First-principles data

| crystal | system | method | remark | result |
|---|---|---|---|---|
| the gas-phase oxidative addition Ir(hfac)(CO)2 + HI → IrH(hfac)I(CO)2 | hfac: hexafluoroacetylacetonate | r²SCAN-D4//ωB97X-D3(BJ) | the same calculation in ωB97M-V missed its lab check on transition metals' reaction enthalpies; the path may end in a higher isomer of the product | ΔH_rxn at 298 K -69.5 kJ/mol |
| the gas-phase abstraction Pt(MeCp)(CH3)3 + O → Pt(MeCp)(CH2)(CH3)2 + OH | - | PW6B95-D3(BJ)//ωB97X-D3(BJ) | the same calculation in ωB97M-V missed its lab check on transition metals' reaction enthalpies | ΔH_rxn at 298 K -12.7 kJ/mol |
| the gas-phase addition Mo((CH3)3CN)2Cl2 + H2 → MoH((CH3)3CNH)((CH3)3CN)Cl2 | - | PBE0-D3(BJ)//ωB97X-D3(BJ) | not checked against measurements | ΔH_rxn at 298 K 9.3 kJ/mol |
| the gas-phase ligand exchange WHCl4 + AlH3 → WH2Cl3 + AlH2Cl | - | PW6B95-D3(BJ)//ωB97X-D3(BJ) | not checked against measurements; a structure keeps a stray imaginary mode; strong spin-orbit coupling is left out | ΔH_rxn at 298 K -81.2 kJ/mol |
| the gas-phase protolysis Ti(CH3O)Br3 + CH3OH → Ti(CH3O)2Br2 + HBr | - | PBE0-D3(BJ)//ωB97X-D3(BJ) | the same calculation in ωB97M-V missed its lab check on transition metals' reaction enthalpies | ΔH_rxn at 298 K 2.9 kJ/mol |
| the gas-phase oxidative addition RhH(PF3)3 + Si2H6 → RhH(SiH3)2(PF3)3 | - | PW6B95-D3(BJ)//ωB97X-D3(BJ) | the same calculation in ωB97M-V missed its lab check on transition metals' reaction enthalpies | ΔH_rxn at 298 K -123.2 kJ/mol |
| protonolysis reaction Al(CH₃)₂F(g) + HF(g) → Al(CH₃)F₂(g) + CH₄(g) | - | CCSD(T)//ωB97X-D3(BJ) | - | ΔH_rxn at 298 K -188.0 kJ/mol |
| gas-phase reaction Rh(C₂H₄)(acac) + H₂S → RhH(C₂H₄)(acac)(SH) | acac: acetylacetonate | PBE0-D3(BJ)//ωB97X-D3(BJ) | the same calculation in ωB97M-V missed its lab check on transition metals' reaction enthalpies | ΔH_rxn at 298 K -111.0 kJ/mol |
| gas-phase ligand exchange SiH(N(CH3)2)3 + Al(CH3)3 → SiH(CH3)(N(CH3)2)2 + Al(N(CH3)2)(CH3)2 | - | r²SCAN-D4//ωB97X-D3(BJ) | not checked against measurements | ΔH_rxn at 298 K -30.5 kJ/mol |
| the gas-phase protolysis AlF3 + CH3C(O)OH → Al(CH3C(O)O)F2 + HF | - | PBE0-D3(BJ)//ωB97X-D3(BJ) | - | ΔH_rxn at 298 K -52.2 kJ/mol |
| vapor-phase conversion of HfHI₃ and AlH₃ into HfH₂I₂ and AlH₂I by exchange of ligands | - | PW6B95-D3(BJ)//ωB97X-D3(BJ) | not checked against measurements | ΔH_rxn at 298 K 50.1 kJ/mol |
| protonolysis reaction InH₂F(g) + H₂(g) → InH₃(g) + HF(g) | - | PW6B95-D3(BJ)//ωB97X-D3(BJ) | - | ΔH_rxn at 298 K 69.2 kJ/mol |
| vapor-phase conversion of Ti(CH₃)Cl₃ and Al(C₂H₅)₃ into Ti(C₂H₅)Cl₃ and Al(C₂H₅)₂(CH₃) by exchange of ligands | - | PW6B95-D3(BJ)//ωB97X-D3(BJ) | not checked against measurements | ΔH_rxn at 298 K -15.2 kJ/mol |
| gas-phase ligand exchange Nb((CH3)3CN)(N(CH3)2)3 + BCl3 → Nb((CH3)3CN)(N(CH3)2)2Cl + BCl2N(CH3)2 | - | PBE0-D3(BJ)//ωB97X-D3(BJ) | not checked against measurements | ΔH_rxn at 298 K -166.6 kJ/mol |
| vapor-phase conversion of ZrHF₃ and SiH₄ into ZrH₂F₂ and SiH₃F by exchange of ligands | - | PBE0-D3(BJ)//ωB97X-D3(BJ) | not checked against measurements | ΔH_rxn at 298 K 112.4 kJ/mol |
| protolytic ligand substitution of Ga(CH₃)₃(g) with CH₃C(O)OH(g) that produces Ga(CH₃C(O)O)(CH₃)₂(g) and releases CH₄(g) | - | PW6B95-D3(BJ)//ωB97X-D3(BJ) | - | ΔH_rxn at 298 K -162.9 kJ/mol |
| gas-phase protonolysis CpNi(NO) + N₂H₄ → Ni(NH₂NH)(NO) + CpH | - | ωB97M-V//ωB97X-D3(BJ) | this method missed its lab check on transition metals' reaction enthalpies; spin-contaminated | ΔH_rxn at 298 K 134.8 kJ/mol; Gibbs free energy of reaction at 100 °C and 1 bar 120.0 kJ/mol; Gibbs free energy of reaction at 200 °C and 1 bar 116.0 kJ/mol; Gibbs free energy of reaction at 300 °C and 1 bar 112.0 kJ/mol; Gibbs free energy of reaction at 400 °C and 1 bar 108.0 kJ/mol |
| gas-phase abstraction pathway from SiH(CH₃)₃ + F to SiH(CH₂)(CH₃)₂ + HF | - | ωB97M-V//ωB97X-D3(BJ) | - | ΔH_rxn at 298 K -136.5 kJ/mol; Gibbs free energy of reaction at 100 °C and 1 bar -148.8 kJ/mol; Gibbs free energy of reaction at 200 °C and 1 bar -152.0 kJ/mol; Gibbs free energy of reaction at 300 °C and 1 bar -155.3 kJ/mol; Gibbs free energy of reaction at 400 °C and 1 bar -158.5 kJ/mol |
| the gas-phase protolysis SiF(CH3)2(N(CH3)2) + HF → SiF2(CH3)(N(CH3)2) + CH4 | - | PW6B95-D3(BJ)//ωB97X-D3(BJ) | - | ΔH_rxn at 298 K -159.7 kJ/mol |
| protonolysis reaction PtF₆(g) + HCl(g) → PtClF₅(g) + HF(g) | - | ωB97M-V//ωB97X-D3(BJ) | this method missed its lab check on transition metals' reaction enthalpies; strong spin-orbit coupling is left out | ΔH_rxn at 298 K -77.5 kJ/mol; Gibbs free energy of reaction at 100 °C and 1 bar -83.1 kJ/mol; Gibbs free energy of reaction at 200 °C and 1 bar -84.7 kJ/mol; Gibbs free energy of reaction at 300 °C and 1 bar -86.3 kJ/mol; Gibbs free energy of reaction at 400 °C and 1 bar -87.9 kJ/mol |